{"compound": "tetragonal PtUP2", "space_group": "P4/nmm, tetragonal", "method": "DFT-PBEsol", "bulk modulus B [GPa]": 166}
{"compound": "Sn2Ge3STe4", "space_group": "C2/m", "method": "SevenNet-l3i5 (machine-learned potential)", "bulk modulus B [GPa]": 42}
{"compound": "trigonal BaSbAsO6", "space_group": "P-31m, trigonal", "method": "MACE-MPA-0 (machine-learned potential)", "bulk modulus B [GPa]": 90}
{"compound": "cubic InPt7", "space_group": "Fm-3m, cubic", "method": "hybrid DFT (HSE06)", "bulk modulus B [GPa]": 246}
{"compound": "triclinic ScAuBrI3", "space_group": "P1, triclinic", "method": "PET-OMat-S+D3(BJ) (machine-learned potential)", "bulk modulus B [GPa]": 9}
{"compound": "orthorhombic GaNiPdAu", "space_group": "Pmmm, orthorhombic", "method": "MACE-MPA-0 (machine-learned potential)", "bulk modulus B [GPa]": 145}
{"compound": "cubic CdGaCuPt", "space_group": "F-43m, cubic", "method": "hybrid DFT (HSE06)", "bulk modulus B [GPa]": 134}
{"compound": "NbCrMo4", "space_group": "Cmmm", "method": "SevenNet-0 (machine-learned potential)", "bulk modulus B [GPa]": 210}
{"compound": "cubic VSrF6", "space_group": "Fm-3m, cubic", "method": "DFT-PBEsol", "bulk modulus B [GPa]": 53}
{"compound": "tetragonal CuW2Ta2", "space_group": "I4/mmm, tetragonal", "method": "hybrid DFT (HSE06)", "bulk modulus B [GPa]": 239}
{"compound": "Y3As2", "space_group": "R-3m", "method": "DFT (LDA)", "bulk modulus B [GPa]": 63}
{"compound": "orthorhombic Cu3GeS4", "space_group": "Pmn2_1, orthorhombic", "method": "MACE-MPA-0 (machine-learned potential)", "bulk modulus B [GPa]": 68}
{"compound": "orthorhombic GaCuTiMg", "space_group": "Pmmm, orthorhombic", "method": "DFT (r2SCAN)", "bulk modulus B [GPa]": 102}
{"compound": "trigonal silicon diselenide", "space_group": "P-3m1, trigonal", "system": "same cell size and shape as SiS2", "method": "r²SCAN+D3(BJ)", "bulk modulus B [GPa]": 95}
{"compound": "cubic Be3MgTe4", "space_group": "P-43m, cubic", "method": "PET-OMat-S (machine-learned potential)", "bulk modulus B [GPa]": 48}
{"compound": "rhombohedral As2S2Se", "space_group": "R-3m, rhombohedral", "method": "rev-vdW-DF2", "bulk modulus B [GPa]": 42}
{"compound": "tetragonal NiY5Te4", "space_group": "I4/m, tetragonal", "system": "same cell size and shape as Y5NiSe4", "method": "MACE-MPA-0 (machine-learned potential)", "bulk modulus B [GPa]": 113}
{"compound": "rhombohedral Hg5Cd2S4Se3", "space_group": "R3m, rhombohedral", "method": "PET-OMat-S (machine-learned potential)", "bulk modulus B [GPa]": 46}
{"compound": "rhombohedral Zr2Hf3O10", "space_group": "R-3m, rhombohedral", "method": "PET-OMat-S (machine-learned potential)", "bulk modulus B [GPa]": 239}
{"compound": "Pb3Sn2ZnS6", "space_group": "C2/m", "method": "DFT-PBEsol", "bulk modulus B [GPa]": 49}
{"compound": "orthorhombic Pd4Nb3Si4", "space_group": "Immm, orthorhombic", "method": "MACE-MPA-0 (machine-learned potential)", "bulk modulus B [GPa]": 180}
{"compound": "Ti3Ru3Si2Ge", "space_group": "P-6", "method": "MACE-MPA-0 (machine-learned potential)", "remark": "doubtful: it relaxed to a cell whose proportions differ from the given one's by over 8%", "bulk modulus B [GPa]": 197}
{"compound": "cubic Mo5MgSe8", "space_group": "F-43m, cubic", "method": "PET-OMat-S (machine-learned potential)", "bulk modulus B [GPa]": 101}
{"compound": "tetragonal GaInSe2", "space_group": "P4/mmm, tetragonal", "method": "PET-OMat-S (machine-learned potential)", "bulk modulus B [GPa]": 53}
{"compound": "Fe5Pt4Ni4", "space_group": "I4/m", "method": "EAM (force field)", "bulk modulus B [GPa]": 183}
{"compound": "trigonal CoZnCsH6", "space_group": "P312, trigonal", "method": "DFT (LDA)", "bulk modulus B [GPa]": 45}
{"compound": "hexagonal Cu3Ta", "space_group": "P-6m2, hexagonal", "method": "DFT (r2SCAN)", "bulk modulus B [GPa]": 154}
{"compound": "Sn4TeS7", "space_group": "P3m1", "method": "DFT (LDA)", "bulk modulus B [GPa]": 38}
{"compound": "trigonal Ti2ScN3", "space_group": "P-3m1, trigonal", "method": "DFT-PBEsol", "bulk modulus B [GPa]": 270}
{"compound": "tetragonal ZrInN2", "space_group": "P4/mmm, tetragonal", "system": "same cell size and shape as YZrN2", "method": "PET-OMat-S (machine-learned potential)", "bulk modulus B [GPa]": 146}
{"compound": "rhombohedral Al4NiAg2", "space_group": "R-3m, rhombohedral", "method": "DFT-PBEsol", "bulk modulus B [GPa]": 114}
{"compound": "rhombohedral IrAsF6", "space_group": "R-3, rhombohedral", "method": "DFT-PBEsol", "bulk modulus B [GPa]": 30}